DFT results

According to LDA, the (001) face of Hf2Y2N3 [C2/m] (16.4 Å film) (remark: doubtful: it includes the strain energy of another functional's geometry) has an E_surf of 2.14 J m⁻².
At the SevenNet-l3i5 (machine-learned potential) level, the (110) face of CuTa5 [C2/m] (6.4 Å film) shows an E_surf of 2.20 J m⁻².
At the r²SCAN+SOC level, the (110) face of MoNb2Zr [P4/mmm] (4.6 Å film) shows an E_surf of 2.10 J m⁻².
According to PET-MAD-S 1.6 (machine-learned potential), the (010) face of ZrScGe4 [Amm2] (3.8 Å film) has an E_surf of 1.36 J m⁻².